Simulation summary

- N vacancy with 2 F atoms added near the interface between SiO2 and GaN(1-100), distance from interface 1 into the GaN: 0.5 Å: DFT (r2SCAN) (remark: one site in one model; the defect moves or rebonds away from this site; includes a wider rearrangement of the stack; not checked against measurements) binding energy (positive if bound) relative to 2 separate atoms of interstitial F 5.2 Å into the GaN (Fermi level at the VBM of GaN) 8.49 eV